Simulation summary

Calculations on orthorhombic Nb2WRh3Al6 (#65) with r2SCAN yield an average bond length from W to its 12 closest atoms of 2.850 Å. Calculations on orthorhombic Ti6MoWSi8 (#65) with r2SCAN yield an average bond length from W to its 12 closest atoms of 2.753 Å. With PBEsol, we obtain for orthorhombic Ti2MoWAg6Al6 (#69) an average bond length from W to its 12 closest atoms of 2.801 Å. With r2SCAN, we obtain for monoclinic MoWPt4Ni3 (#8) an average bond length from W to its 12 closest atoms of 2.677 Å and an average bond length from Mo to its 12 closest atoms of 2.683 Å.